Simulation summary

## wurtzite gallium nitride, Er on the Ga site, 1e20 neutral defects per cm³ at 300 K, in the relaxation time approximation
r2SCAN + T-matrix and Boltzmann transport results
remark: this method missed its lab check
phonon frequency at 50% thermal conductivity accumulation: 3.5 THz
mean free path below which phonons carry 50% of the heat: 140 nm

## diamond-cubic Ge (Fd-3m), interstitial C, charge +1, 1 unpaired electron, no free-carrier scattering, 1e20 defects/cm³, 300 K, relaxation-time approximation
r2SCAN + T-matrix and Boltzmann transport results
remark: this method missed its lab check on dopants that give free carriers; leaves out scattering by the defect's spin or reorientation; rough, as its electronic state depends on the k-points
phonon frequency at 50% thermal conductivity accumulation: 1.0 THz
mean free path below which phonons carry 50% of the heat: 610 nm

## β-Ga2O3 (C2/m), Ca on Ga's site, octahedral Ga site, charge -1, no free-carrier scattering, 1e20 defects/cm³, 300 K, relaxation-time approximation
HSE06 (partly with r2SCAN force constants) + T-matrix and Boltzmann transport results
remark: the same calculation in r2SCAN missed its lab check on dopants that give free carriers; the defect's scattering is probably a little low
phonon frequency at 50% thermal conductivity accumulation: 2.1 THz
mean free path below which phonons carry 50% of the heat: 73 nm

## carbon (Fd3̄m, no. 227), Li interstitial, q = -1, defect density 1×10²⁰ cm⁻³, RTA at 300 K, without phonon-carrier scattering
HSE06 (partly with r2SCAN force constants) + T-matrix and Boltzmann transport results
remark: the same calculation in r2SCAN missed its lab check on dopants that give free carriers; from a small supercell, whose images affect the defect strongly
phonon frequency at 50% thermal conductivity accumulation: 6.2 THz
mean free path below which phonons carry 50% of the heat: 1900 nm

## 3C-silicon carbide, Zn interstitial, q = +2, defect density 1×10²⁰ cm⁻³, RTA at 300 K, without phonon-carrier scattering
HSE06 (partly with r2SCAN force constants) + T-matrix and Boltzmann transport results
remark: the same calculation in r2SCAN missed its lab check on dopants that give free carriers; the defect's scattering is probably a little low; may not be converged in the phonon mesh
phonon frequency at 50% thermal conductivity accumulation: 2.0 THz
mean free path below which phonons carry 50% of the heat: 2600 nm

## periclase (magnesium oxide), Cr on the Mg site, charge state +1, 3 unpaired electrons, free-carrier scattering neglected, defect concentration 1 × 10²⁰ cm⁻³, T = 300 K, RTA
HSE06 (partly with r2SCAN force constants) + T-matrix and Boltzmann transport results
remark: the same calculation in r2SCAN missed its lab check on dopants that give free carriers; the defect's scattering is probably a little low; leaves out scattering by the defect's spin or reorientation
phonon frequency at 50% thermal conductivity accumulation: 6.1 THz
mean free path below which phonons carry 50% of the heat: 39 nm

## zinc-blende AlAs (F-43m), Si on Al's site, charge +1, no free-carrier scattering, 1e20 defects/cm³, 300 K, relaxation-time approximation
HSE06 (partly with r2SCAN force constants) + T-matrix and Boltzmann transport results
remark: the same calculation in r2SCAN missed its lab check on dopants that give free carriers; the defect's scattering is probably a little low
phonon frequency at 50% thermal conductivity accumulation: 2.1 THz
mean free path below which phonons carry 50% of the heat: 380 nm

## diamond cubic silicon, Zn interstitial, defect charge +1, spin moment 1 μ_B, 1×10²⁰ defects per cm³, 300 K, BTE-RTA, phonon-electron scattering not included
PBEsol (partly with r2SCAN force constants) + T-matrix and Boltzmann transport results
remark: the same calculation in r2SCAN missed its lab check on dopants that give free carriers; leaves out scattering by the defect's spin or reorientation
phonon frequency at 50% thermal conductivity accumulation: 1.4 THz
mean free path below which phonons carry 50% of the heat: 1300 nm

## tetragonal rutile tin dioxide, Zr on the Sn site, 1e20 neutral defects per cm³ at 300 K, in the relaxation time approximation
PBEsol (partly with r2SCAN force constants) + T-matrix and Boltzmann transport results
remark: the same calculation in r2SCAN missed its lab check
phonon frequency at 50% thermal conductivity accumulation: 3.0 THz
mean free path below which phonons carry 50% of the heat: 65 nm

## β-silicon nitride, Mn on the Si site, charge state -2, 5 unpaired electrons, free-carrier scattering neglected, defect concentration 1 × 10²⁰ cm⁻³, T = 300 K, RTA
r2SCAN + T-matrix and Boltzmann transport results
remark: this method missed its lab check on dopants that give free carriers; the defect's scattering is probably a little low; leaves out scattering by the defect's spin or reorientation; may not be converged in the phonon mesh; this method makes the pure crystal's conductivity far too high
phonon frequency at 50% thermal conductivity accumulation: 2.6 THz
mean free path below which phonons carry 50% of the heat: 540 nm

## zinc blende indium arsenide, H on the As site, BTE-RTA, T = 300 K, n_def = 1 × 10^20 cm^-3, charge q = +2, H relaxed into a vacancy–H_i-like complex, phonon–electron scattering omitted
HSE06 (partly with r2SCAN force constants) + T-matrix and Boltzmann transport results
remark: the same calculation in r2SCAN missed its lab check on dopants that give free carriers; the defect's scattering is probably a little low
phonon frequency at 50% thermal conductivity accumulation: 0.73 THz
mean free path below which phonons carry 50% of the heat: 340 nm

## BN (F-43m), Cl on N's site, charge +2, no free-carrier scattering, 1e20 defects/cm³, 300 K, relaxation-time approximation
HSE06 (partly with r2SCAN force constants) + T-matrix and Boltzmann transport results
remark: the same calculation in r2SCAN missed its lab check on dopants that give free carriers; the defect's scattering is probably a little low; from a small supercell, whose images affect the defect strongly
phonon frequency at 50% thermal conductivity accumulation: 6.6 THz
mean free path below which phonons carry 50% of the heat: 520 nm

## zinc blende gallium antimonide (F4̄3m, no. 216), B on the Ga site, 1e20 neutral defects per cm³ at 300 K, in the relaxation time approximation
r2SCAN + T-matrix and Boltzmann transport results
remark: this method missed its lab check
phonon frequency at 50% thermal conductivity accumulation: 1.1 THz
mean free path below which phonons carry 50% of the heat: 580 nm

## AlSb (F-43m), Mg on Al's site, charge -1, no free-carrier scattering, 1e20 defects/cm³, 300 K, relaxation-time approximation
r2SCAN + T-matrix and Boltzmann transport results
remark: this method missed its lab check on dopants that give free carriers; the defect's scattering is probably a little low
phonon frequency at 50% thermal conductivity accumulation: 1.4 THz
mean free path below which phonons carry 50% of the heat: 260 nm

## wurtzite aluminum nitride (P6₃mc, no. 186), Mg interstitial, q = +2, defect density 1×10²⁰ cm⁻³, RTA at 300 K, without phonon-carrier scattering
r2SCAN + T-matrix and Boltzmann transport results
remark: this method missed its lab check on dopants that give free carriers; the defect's scattering is probably a little low
phonon frequency at 50% thermal conductivity accumulation: 3.4 THz
mean free path below which phonons carry 50% of the heat: 660 nm

## rutile germanium dioxide, Hf on the Ge site, 1e20 neutral defects per cm³ at 300 K, in the relaxation time approximation
r2SCAN + T-matrix and Boltzmann transport results
remark: this method missed its lab check
phonon frequency at 50% thermal conductivity accumulation: 4.3 THz
mean free path below which phonons carry 50% of the heat: 44 nm